First-principles data

compound	symmetry	method	result
YbIrO3	Cmcm	DFT (r2SCAN)	V/N 11.2 Å³/atom
tetragonal Ir₂HfMg	P4/mmm, No. 123	DFT (r2SCAN)	Hf 5d PDOS at E_F (states/eV/Hf atom) 0.10; Ir 5d PDOS at E_F (states/eV/Ir atom) 0.30